Simulation summary

a-HfO₂ (6.7 F/nm²), F atom (bonded to B) of intact adsorbed BF3, coverage 0.84 per nm² | r2SCAN ΔSCF on r2SCAN+rVV10 geometries (remark: its lab check passed, but had no case like this; one small patch, and a learned potential made the glass; the surface is metastable, as it has a lower form) | F 1s BE (vs. E_vac of the adsorbate-free surface, one-point calibration to experiment): 691.78 eV